Simulation summary

crystal, symmetry, system, method, result
Mo₂MgO₄, "Fd-3m, No. 227", -, r2SCAN+U, largest atomic magnetic moment 1.75 μ_B; magnetization 0.00 T; E(lowest non-FM order) − E(FM) -217 meV per magnetic atom
ZrAs₂, "Pnma, No. 62", -, r2SCAN+rVV10, crystal density 7.01 g/cm3; energy above the lowest-energy combination of other phases -93 meV per atom; cohesive energy per atom 5.02 eV/atom; N(EF) 0.12 per eV per atom
Pd7Au3, C2/m, -, r2SCAN, G 43.7 GPa; modulus of elasticity in tension 121 GPa
PaLi₃S₄, "P2/c, No. 13", (10-1) face, r2SCAN, E_surf 0.47 J/m2